Simulation summary

[the study of doping limits (r²SCAN+rVV10, against HSE06's band edges)] CsY3Cu2Te6 (space group C2/m): n-type doping limit below the conduction band minimum = 0.36 eV, E_pin(p-type) − E_VBM = 0.03 eV, lower of the n-type and p-type doping limits = 0.03 eV
[the study of doping limits (r²SCAN+rVV10, against HSE06's band edges)] AlSiS (space group R-3m): n-type doping limit below the conduction band minimum = -0.24 eV, E_pin(p-type) − E_VBM = -0.73 eV, lower of the n-type and p-type doping limits = -0.73 eV
[the study of doping limits (r²SCAN+rVV10, against HSE06's band edges)] CuAu-ordered InGaSb2 (space group P-4m2): n-type doping limit below the conduction band minimum = -0.55 eV, E_pin(p-type) − E_VBM = -0.73 eV, lower of the n-type and p-type doping limits = -0.73 eV
[the study of doping limits (r²SCAN, against HSE06's band edges)] LiGe2N3 (space group Cmc21): n-type doping limit below the conduction band minimum = 0.49 eV, E_pin(p-type) − E_VBM = 1.55 eV
[the study of doping limits (r²SCAN, against HSE06's band edges)] NaTbSe4 (space group P4/nbm): n-type doping limit below the conduction band minimum = 0.81 eV
[the study of doping limits (r²SCAN, against HSE06's band edges)] silver sesquioxide (space group Fdd2): n-type doping limit below the conduction band minimum = -1.31 eV, E_pin(p-type) − E_VBM = 0.69 eV, lower of the n-type and p-type doping limits = -1.31 eV
[the study of doping limits (r²SCAN, against HSE06's band edges)] calcite-type InBO3 (space group R-3c): n-type doping limit below the conduction band minimum = -0.68 eV
[the study of doping limits (r²SCAN, against HSE06's band edges)] HfO2 (space group Pca21): n-type doping limit below the conduction band minimum = 0.37 eV, E_pin(p-type) − E_VBM = 0.96 eV
[the study of doping limits (r²SCAN+rVV10, against HSE06's band edges)] ordered In0.75Al0.25P (space group P-43m): n-type doping limit below the conduction band minimum = -0.351 eV, E_pin(p-type) − E_VBM = -0.16 eV
[the study of doping limits (r²SCAN, against HSE06's band edges)] Ba2VN3 (space group Cmce): n-type doping limit below the conduction band minimum = -0.63 eV, E_pin(p-type) − E_VBM = 0.39 eV, lower of the n-type and p-type doping limits = -0.63 eV
[the study of doping limits (r²SCAN+rVV10, against HSE06's band edges)] Ba2La2Se5 (space group Cmce): n-type doping limit below the conduction band minimum = -0.444 eV, E_pin(p-type) − E_VBM = 0.69 eV
[the study of doping limits (r²SCAN, against HSE06's band edges)] Cu2SiTe2Se (space group Cmc2_1): n-type doping limit below the conduction band minimum = 0.47 eV, E_pin(p-type) − E_VBM = -0.53 eV
[the study of doping limits (r²SCAN, against HSE06's band edges)] aluminium monoxycarbide (space group R-3m): n-type doping limit below the conduction band minimum = 0.93 eV, E_pin(p-type) − E_VBM = 0.50 eV
[the study of doping limits (r²SCAN+rVV10, against HSE06's band edges)] InSbTe3 (space group R3m): n-type doping limit below the conduction band minimum = -0.14 eV, E_pin(p-type) − E_VBM = -0.28 eV, larger of the doping-limit offsets EC − E_lim(n) and E_lim(p) − EV = -0.14 eV
[the study of doping limits (r²SCAN+rVV10, against HSE06's band edges)] BeB2C2 (space group Pmmn): n-type doping limit below the conduction band minimum = -1.52 eV, E_pin(p-type) − E_VBM = 0.44 eV, larger of the doping-limit offsets EC − E_lim(n) and E_lim(p) − EV = 0.44 eV
[the study of doping limits (r²SCAN+rVV10, against HSE06's band edges)] Ag2GaAlSe4 (space group I-4): n-type doping limit below the conduction band minimum = 0.67 eV, E_pin(p-type) − E_VBM = -0.16 eV
[the study of doping limits (r²SCAN, against HSE06's band edges)] Sr3ZnON2 (space group P4/mmm): n-type doping limit below the conduction band minimum = 0.34 eV, E_pin(p-type) − E_VBM = 0.73 eV
[the study of doping limits (r²SCAN, against HSE06's band edges)] AgAlSeS (space group Cc): n-type doping limit below the conduction band minimum = 0.97 eV, E_pin(p-type) − E_VBM = 0.04 eV
[the study of doping limits (r²SCAN, against HSE06's band edges)] Ga2Te3 (space group Cc): n-type doping limit below the conduction band minimum = 0.17 eV, E_pin(p-type) − E_VBM = -0.19 eV, lower of the n-type and p-type doping limits = -0.19 eV
[the study of doping limits (r²SCAN, against HSE06's band edges)] aluminium antimonate (space group Cmmm): n-type doping limit below the conduction band minimum = 0.26 eV, E_pin(p-type) − E_VBM = 1.48 eV, lower of the n-type and p-type doping limits = 0.26 eV
[the study of doping limits (r²SCAN+rVV10, against HSE06's band edges)] K2ZnTe2 (space group Ibam): n-type doping limit below the conduction band minimum = 0.71 eV, E_pin(p-type) − E_VBM = -0.04 eV, larger of the doping-limit offsets EC − E_lim(n) and E_lim(p) − EV = 0.71 eV
[the study of doping limits (r²SCAN+rVV10, against HSE06's band edges)] PbBi2Te4 (space group R-3m): n-type doping limit below the conduction band minimum = 0.25 eV, E_pin(p-type) − E_VBM = 0.15 eV
[the study of doping limits (r²SCAN, against HSE06's band edges)] CuBe2GaTe4 (space group I-42m): n-type doping limit below the conduction band minimum = 0.74 eV, E_pin(p-type) − E_VBM = 0.01 eV
[the study of doping limits (r²SCAN, against HSE06's band edges)] Na2Ga2GeS6 (space group Fdd2): n-type doping limit below the conduction band minimum = 1.33 eV, E_pin(p-type) − E_VBM = 0.99 eV